bixbyite In2O3 in Ia-3, Te on O's site, charge 0, atom: O with 4 In at 2.07 to 2.25 Å, 4.4 Å from the defect by HSE06 ΔSCF on r²SCAN geometries (remark: such values missed their lab check) -> core-level O 1s binding-energy shift (relative to the perfect crystal) 0.41 eV
GaN/SiO2 heterostructure formed on the polar surfaces of GaN, O atom (bonded to 2 Si at 1.63 to 1.65 Å with an angle of 140°; 3.2 Å from the defect's centre; 2.3 Å into the amorphous SiO2 from the interface at the Ga face (0001) of GaN) at an O vacancy (charge 0; 4.4 Å into the amorphous SiO2 from the interface at the Ga face (0001) of GaN) in a stack by PBEsol ΔSCF on HSE06 geometries (remark: atoms' shifts narrowly missed their lab check; one small model of the interface) -> core-level O 1s binding-energy shift (relative to the mean line inside the amorphous SiO2 without the defect) -0.46 eV, initial-state part of the O 1s shift (relative to the mean line inside the amorphous SiO2 without the defect) 0.06 eV, final-state (screening) part of the O 1s shift (relative to the mean line inside the amorphous SiO2 without the defect) -0.52 eV
dried amorphous SiO2, with strained, exposed Si and 1.4 free OH per nm², O atom (in CHO2; bonded to C, and to Si of the surface) of reacted HCOOH (split into CHO2 (on Si) and H (on O)), coverage 0.69 per nm² by HSE06 ΔSCF on r²SCAN+rVV10 geometries (remark: not checked against measurements; one small patch, and a learned potential made the glass; the surface is metastable, as it has a lower form; other products may be lower) -> core-level O 1s binding-energy shift (relative to O bonded to C in gaseous HCOOH) 0.81 eV
HfO2 on InGaZn4O7 (both amorphous), O atom (bonded to 1 Ga at 1.85 Å, 1 Zn at 1.96 Å and 1 In at 2.17 Å; 2.3 Å into the amorphous InGaZn4O7 from the interface) in a stack by HSE06 ΔSCF (remark: atoms' shifts narrowly missed their lab check; one small model of the interface) -> core-level O 1s binding-energy shift (relative to the mean line inside the amorphous InGaZn4O7) 0.04 eV
pristine am-InGaZnO4 surface, O atom (bonded to C, and to Zn of the surface) of intact adsorbed CoCp(CO)2, θ = 0.86 nm⁻² by PBEsol ΔSCF on r²SCAN+rVV10 geometries (remark: not checked against measurements; one small patch, and a learned potential made the glass; a bond of the surface opens) -> core-level O 1s binding-energy shift (relative to O bonded to C in gaseous CoCp(CO)2) -1.76 eV
HfO2 on Al2O3 (both amorphous), O atom (bonded to 3 Hf at 1.97 to 2.17 Å; 2.1 Å from the defect's centre; 2.2 Å into the amorphous HfO2 from the interface) at an O vacancy (charge 0; 4.1 Å into the amorphous HfO2 from the interface) in a stack by r²SCAN ΔSCF on HSE06 geometries (remark: atoms' shifts narrowly missed their lab check; one small model of the interface) -> core-level O 1s binding-energy shift (relative to the mean line inside the amorphous HfO2 without the defect) 0.38 eV
amorphous In-Ga mixed oxide with a molar In-to-Ga ratio of 1:1, O atom (neighbours Ga at 1.93 Å (which has 3 O), Ga at 1.93 Å (6 O), In at 2.19 Å (6 O); 3.29 Å from the defect) at an O vacancy holding one H (charge -1; as H on metal; the missing O was bonded to 3 In and 1 Ga; nearest metals Ga at 1.7 Å, In at 1.8 Å, In at 2.5 Å, Ga at 3.6 Å and Ga at 3.7 Å) by LAK ΔSCF on r²SCAN geometries (remark: not checked against measurements; a learned potential made the glass; metals trap two of the electrons, and in HSE06 such forms are almost never as stable as charge +1; without the cell's charged background, about 0.2 eV higher per unit of positive charge) -> core-level O 1s binding-energy shift (relative to its element's mean in the defect-free film) -0.67 eV
wurtzite ZnO, Br dopant on an O site (Br_O), charge +1, atom: O with 4 Zn at 1.93 to 1.98 Å, 3.3 Å from the defect by PBEsol ΔSCF on r²SCAN geometries (remark: such values missed their lab check) -> core-level O 1s binding-energy shift (relative to the perfect crystal) 0.46 eV